Calculated properties

With r2SCAN+U, we obtain for LaNiF5 (space group C2/c, No. 15) a maximum spin moment within an atomic sphere of 1.74 μB, an avg. spin splitting (VBM − 1 eV to VBM) of 0.016 eV, a mean spin-splitting energy over the first 1 eV of the unoccupied bands of 0.002 eV and a min E(other magnetic orders) − min E(altermagnetic orders) of 0.0 meV per magnetic atom.

Calculations on RbYbCoO3 (space group Cmcm) with r2SCAN+U yield a maximum spin moment within an atomic sphere of 2.38 μB and a min E(other magnetic orders) − min E(altermagnetic orders) of -4.0 meV per magnetic atom.

Calculations on CaNiH3BP2O10 (space group C2/c, No. 15) with r2SCAN+U yield a maximum spin moment within an atomic sphere of 1.74 μB, an avg. spin splitting (VBM − 1 eV to VBM) of 0.022 eV, a mean spin-splitting energy over the first 1 eV of the unoccupied bands of 0.006 eV and a min E(other magnetic orders) − min E(altermagnetic orders) of 0.0 meV per magnetic atom.

Calculations on Ti2Cr (space group Cmcm, No. 63) with DFT-r2SCAN yield a maximum spin moment within an atomic sphere of 3.23 μB.

Calculations on BaLaNiSe3 (space group Cmcm, No. 63) with r2SCAN+rVV10 yield a maximum spin moment within an atomic sphere of 0.87 μB.

With r2SCAN+U, we obtain for Cs2TlUI8 (space group P-1, No. 2) a maximum spin moment within an atomic sphere of 1.65 μB.

Calculations on VMnRuGa (space group F-43m, No. 216) with DFT-r2SCAN yield a maximum spin moment within an atomic sphere of 3.08 μB.

With r2SCAN+rVV10, we obtain for Rb2NaUS4 (space group P2/m, No. 10) a maximum spin moment within an atomic sphere of 1.18 μB.

With r2SCAN+rVV10, we obtain for Na3YbAt6 (space group C2, No. 5) a maximum spin moment within an atomic sphere of 0.58 μB.

Calculations on Gd3Sn7 (space group Cmmm) with DFT-r2SCAN yield a maximum spin moment within an atomic sphere of 7.17 μB.

Calculations on TaVPd14 (space group P4/mmm, No. 123) with DFT-r2SCAN yield a maximum spin moment within an atomic sphere of 1.41 μB.

Calculations on CuCrTiS4 (space group Ima2, No. 46) with DFT-r2SCAN yield a maximum spin moment within an atomic sphere of 2.71 μB and a min E(other magnetic orders) − min E(altermagnetic orders) of -26 meV per magnetic atom.

Calculations on Fe3Ni2Ir4 (space group C2/m, No. 12) with DFT-r2SCAN yield a maximum spin moment within an atomic sphere of 3.03 μB.

With r2SCAN+rVV10, we obtain for BiIn2CrS6 (space group P2_1/m, No. 11) a maximum spin moment within an atomic sphere of 2.65 μB.

Calculations on Sc2HfFe (space group Pnma, No. 62) with DFT-r2SCAN yield a maximum spin moment within an atomic sphere of 1.59 μB and a min E(other magnetic orders) − min E(altermagnetic orders) of -24 meV per magnetic atom.

Calculations on CaCoAgP (space group P4/nmm, No. 129) with DFT-r2SCAN yield a maximum spin moment within an atomic sphere of 0.60 μB.